formula	symmetry	system	functional	mean outward shift of the defect site's first shell of neighbours [Å]	largest shift of a host atom [Å]
MgZn5O6	No. 156	neutral O vacancy defect (site 2 of 6), 36-atom cell	r²SCAN	-0.220	0.307